Simulation summary

crystal & symmetry & case & lab value & method & result \\
\hline
BaSrHfTiO6 & Pmm2 & -4.5% biaxial strain in the (001) plane & - & DFT-LDA & mean electronic relative permittivity 4.966; long-wavelength refractive index (mean over directions) 2.228; lowest optical phonon at the zone centre (negative if imaginary) 34.02 cm⁻¹ \\
GeSiO$_{4}$ & C222$_{1}$ & +2% strain applied along the [001] axis & - & PBE+D3 & mean electronic relative permittivity 2.539; long-wavelength refractive index (mean over directions) 1.593 \\
rutile magnesium fluoride & P4$_{2}$/mnm & biaxially strained by +1.6% in the (001) plane & unstrained MgF2 (rutile, P42/mnm): electronic permittivity 1.91 & PBE+D3 & mean electronic relative permittivity 1.997 \\
STO & R3m & - & SrTiO3 (Pm-3m): electronic permittivity 6.1 (refractive index squared), refractive index 2.409 (single crystal, at 589 nm); SrTiO3 (phase not stated): size of the birefringence 0.001 (single crystal, 99% 18O-substituted, ferroelectric, approximate low-temperature maximum, zero field, rotating analyzer) & DFT-LDA & mean electronic relative permittivity 6.224; long-wavelength refractive index (mean over directions) 2.495; birefringence (extraordinary less ordinary index) -0.019 \\